Calculated properties

Calculations on a Si dangling bond (backed by three O) with P in place of the Si near the interface of SiO2 on Si0.75Ge0.25(001) strained to Si (3.6 Å into the amorphous SiO2 from interface 2) with DFT-HSE06 (remark: one site in one model; shallow levels aren't counted) yield a stable charge state across the Si$_{0.75}$Ge$_{0.25}$ band gap of 0.00 e.